Simulation summary

Al6P3Sb2As [#5] was studied in r2SCAN+D3(BJ) (remark: doubtful: it includes the strain energy of another functional's geometry), where its mixing energy relative to Al2PSb and Al2PAs in the P-4m2 structure equals 5.501 meV atom⁻¹.